First-principles data

formula & case & method & remark & result \\
\hline
α-cristobalite SiO2(101) with 4.9 single silanols per nm² & band of the Si-O stretch of OH bonded to Si (mixed with the motion of the slab's own bonds; the higher in wavenumber of 2 such; one mode per cell) at the reacting site before the step O-HfCl3* + H2O2 → O-HfCl2(OOH)* + HCl (earlier: HfCl4 binds at O-H and loses Cl as HCl), 1.6 nm² cell & rev-vdW-DF2 & not checked against measurements & IR intensity per cell with the field normal to the surface 1.5 km/mol \\
otherwise hydrogen-terminated Si(111) surface & band of the Si-Si stretch of SiH3 bonded to Si (mixed with the motion of the slab's own bonds; 2 modes per cell) at the reacting site after the step Si2H6(g) → SiH3* + SiH3* (at two neighbouring top atoms (bare Si and bare Si)), 1.2 nm² cell & GGA-PBEsol & not checked against measurements; the product may have lower forms; rough, from few k-points & I_IR per cell (in-plane, x + y) 0.0 km/mol \\
β-Si3N4(0001) with NH2 and NH coverages of 6.0 and 6.0 nm⁻² & band of the symmetric N-H stretch of weakly hydrogen-bonded NH2 bonded to Si (2 modes per cell) at the reacting site after the step N-H* + HfBr4 → N-HfBr3* + HBr, 1.5 nm² cell & rev-vdW-DF2 & not checked against measurements; the product may have lower forms & IR intensity per cell with the field normal to the surface 28 km/mol \\